Calculations on an O atom (bonded to 1 In, 1 Ga and 1 Zn; 3.72 Å from the defect) at interstitial H (charge -1; as a hydroxyl; nearest metals Zn at 2.4 Å, Zn at 2.5 Å, In at 2.7 Å, In at 2.8 Å and Ga at 3.2 Å) in amorphous InGaZnO4 cooled from the melt at 270 K/ps with LAK on r2SCAN geometries (remark: such values missed their lab check; a learned potential made the glass; metals trap two of the electrons, and in HSE06 such forms are almost never as stable as charge +1) yield a quadrupole coupling C_Q of ¹⁷O of 3.48 MHz.